Computed values

Within LAK on r2SCAN geometries, an O atom (bonded to 1 In, 1 Ga and 1 Zn; 2.63 Å from the defect) at an O vacancy holding one H (charge +1; as H on metal; the missing O was bonded to 2 In, 1 Ga and 1 Zn; nearest metals Ga at 1.8 Å, In at 2.2 Å, In at 2.6 Å, Zn at 3.6 Å and Zn at 3.7 Å) in a-InGaZnO4 (low density, 5.53 g/cc) (remark: such values missed their lab check; a learned potential made the glass; includes a lasting rearrangement of the glass) is found to have a NQCC C_Q for ¹⁷O of 4.44 MHz.